formula & space group & functional & E_form [eV per atom] \\
\hline
CsZnSb & P2_1/c, monoclinic & DFT-r2SCAN & -0.47 \\